We ran r2SCAN on interstitial H in amorphous In-Ta oxide (In:Ta = 5:1) (charge -1, as a hydroxyl whose O is bonded to In at 2.14 Å, In at 2.17 Å, with the next O 1.92 Å from H) (remark: a learned potential made the glass; this method's wavenumbers just missed their lab check) and found that its harmonic O-H stretch wavenumber is 3433 cm-1, its O-H bond length is 0.980 Å and its Bader charge of H is 0.60 e.
We ran r2SCAN on hydrogen interstitial (H_i) in a-In-Ga-Mg-O with In:Ga:Mg = 1:1:1 (total charge +1, hydroxyl with metal–O distances 1.98 Å (Ga), 2.15 Å (In), 2.23 Å (Mg), H lying 2.32 Å from the nearest other O) (remark: a learned potential made the glass; this method's wavenumbers just missed their lab check) and found that its harmonic O-H stretch wavenumber is 3586 cm-1, its O-H bond length is 0.975 Å and its Bader charge of H is 0.60 e.
When interstitial H in amorphous In-Sn-O with an In/Sn atomic ratio of 5/1 (-1 charge state, OH with O bonded to Sn (2.10 Å) and In×2 (2.22/2.49 Å), d(H···O) = 1.69 Å to the next O) is calculated with r2SCAN (remark: a learned potential made the glass; this method's wavenumbers just missed their lab check), the harmonic O-H stretch wavenumber is 3044 cm-1, the O-H bond length is 0.999 Å and the Bader charge of H is 0.63 e.
We ran r2SCAN on interstitial H in amorphous In-Nb-O with an In/Nb atomic ratio of 5/1 (charge -1 (hydroxyl), O–In bond lengths 2.18 and 2.32 Å, O–Nb 2.32 Å, H to next O 1.58 Å) (remark: a learned potential made the glass; this method's wavenumbers just missed their lab check) and found that its harmonic O-H stretch wavenumber is 2951 cm-1, its O-H bond length is 1.001 Å and its Bader charge of H is 0.60 e.
When interstitial H in amorphous In-Al-Zn oxide (In:Al:Zn = 3:1:2) (charge +1, as a hydroxyl whose O is bonded to Zn at 2.07 Å, Zn at 2.19 Å, In at 2.24 Å, with the next O 1.95 Å from H) is calculated with r2SCAN (remark: a learned potential made the glass; this method's wavenumbers just missed their lab check), the harmonic O-H stretch wavenumber is 3576 cm-1, the O-H bond length is 0.973 Å and the Bader charge of H is 0.59 e.
When interstitial H in amorphous Sn-Zn-O with an Sn/Zn atomic ratio of 1/2 (charge +1 (hydroxyl), O–Zn bond lengths 1.99 and 2.05 Å, O–Sn 2.20 Å, H to next O 1.55 Å) is calculated with r2SCAN (remark: a learned potential made the glass; this method's wavenumbers just missed their lab check), the harmonic O-H stretch wavenumber is 2678 cm-1, the O-H bond length is 1.018 Å and the Bader charge of H is 0.63 e.
We ran r2SCAN on interstitial H in amorphous In-Zn oxide (In:Zn = 1:5) (charge +1, as a hydroxyl whose O is bonded to Zn at 1.95 Å, Zn at 2.07 Å, Zn at 2.17 Å, with the next O 1.63 Å from H) (remark: a learned potential made the glass; this method's wavenumbers just missed their lab check) and found that its harmonic O-H stretch wavenumber is 2805 cm-1, its O-H bond length is 1.011 Å and its Bader charge of H is 0.62 e.
When hydrogen interstitial (H_i) in a-In-Sn-Zn-O with In:Sn:Zn = 1:1:1 (q = -1, hydroxyl site: O coordinated by In (2.05 Å), In (2.09 Å), next O 1.6 Å away from H) is calculated with r2SCAN (remark: a learned potential made the glass; this method's wavenumbers just missed their lab check), the harmonic O-H stretch wavenumber is 2910 cm-1, the O-H bond length is 1.003 Å and the Bader charge of H is 0.63 e.
We ran r2SCAN on interstitial H in amorphous In-Ti-O with an In/Ti atomic ratio of 5/1 (defect charge +1, hydroxyl bridging Ti and In via its O, with bonds of 1.93 and 2.19 Å respectively, H to next O 1.72 Å) (remark: a learned potential made the glass; this method's wavenumbers just missed their lab check) and found that its harmonic O-H stretch wavenumber is 3296 cm-1, its O-H bond length is 0.984 Å and its Bader charge of H is 0.64 e.
We ran r2SCAN on interstitial H in amorphous In2O3 (in cells of 150 atoms) (+1 charge, hydroxyl H on an O linked to In at 2.20, 2.30, 2.45 Å, next O at 1.94 Å from H) (remark: a learned potential made the glass; this method's wavenumbers just missed their lab check) and found that its harmonic O-H stretch wavenumber is 3518 cm-1, its O-H bond length is 0.976 Å and its Bader charge of H is 0.57 e.
When interstitial H in amorphous SnO2 (charge -1, as a hydroxyl whose O is bonded to Sn at 2.16 Å, Sn at 2.24 Å, with the next O 1.89 Å from H) is calculated with r2SCAN (remark: a learned potential made the glass; this method's wavenumbers just missed their lab check), the harmonic O-H stretch wavenumber is 3296 cm-1, the O-H bond length is 0.989 Å and the Bader charge of H is 0.61 e.
We ran r2SCAN on interstitial H in amorphous In-Si-Zn oxide (In:Si:Zn = 3:1:2) (charge +1, as a hydroxyl whose O is bonded to Si at 1.69 Å, In at 2.54 Å, In at 2.61 Å, with the next O 1.77 Å from H) (remark: a learned potential made the glass; this method's wavenumbers just missed their lab check) and found that its harmonic O-H stretch wavenumber is 3180 cm-1, its O-H bond length is 0.993 Å and its Bader charge of H is 0.64 e.